Simulation summary

r2SCAN linear response, mean field gives CdFeOCl3 [P2/m] (transition: Néel) a mean-field Néel temperature by linear response of 1618 K.
r2SCAN+rVV10 predicts that Tl2SeBr4 [I4/mmm] has a net magnetic moment of 0.00 μB per atom.
r2SCAN+rVV10, from the Fermi surface predicts that Bi2ScU3Te3 [P63/mcm] has a mean plasma frequency of 1.68 eV.
r2SCAN+U predicts that Ni4MnO5 [C2/c] has a largest atomic moment of 4.17 μB, a magnetisation of 0.00 T and a lead of parallel spins over the best other order of -99 meV per magnetic atom.